Calculated properties

Crystal & Case & Method & Remark & Energy change from the bare film (per pair of charges put on the faces, taking up HF and NH3 and giving off H2O, negative if favorable) [eV] & Ionisation potential shift relative to the clean slab (measured from the bulk valence band maximum, averaged over the two faces) [eV] \\
\hline
free-standing (101) slab of polar orthorhombic (Pca21) HfO$_{2}$ with 8 cation layers & polar axis: c, positive face: 1 × (O → N) per cell, negative face: 1 × (O → F) per cell, cell area: 36 Å² & one-shot HSE06 on r2SCAN+rVV10 orbitals and geometries & not checked against measurements; the bare film is only metastable & -0.601 & 0.45 \\